Simulation summary

| Compound | Symmetry | System | Functional | Remark | Defect formation enthalpy ΔHf [eV] |
|---|---|---|---|---|---|
| LiIrBi2O6 | R3 | neutral vacant O site (next to 1 Ir), 30-atom cell, μi = μi(pure element) | LDA | doubtful: it includes the strain energy of another functional's geometry | 3.7 |